Calculated properties

Formula, Symmetry, Functional, Density [g/cm³], Signed distance to the hull of all other phases (positive above) [meV per atom], Cohesive energy Ec [eV/atom], N(EF) [per eV per atom]
BaAuBi, "P6_3/mmc, #194", r²SCAN+rVV10, 9.33, -93, 3.78, 0.04